r2SCAN+rVV10 on r2SCAN geometries gives an extra K atom in amorphous MgAl2O4 (Fermi level at mid-gap) (remark: not checked against measurements; a learned potential made the glass) a most stable charge state of 1 e.